Computed values

## rutile MgF<sub>2</sub>, Ar interstitial
DD-RSH-CAM results
remark: the guest may have taken a host atom's site; this charge state isn't settled
distance from the Ar atom to its nearest neighbour, F (charge +2): 2.24 Å
distance from the Ar atom to its nearest neighbour, Mg (charge +1): 2.35 Å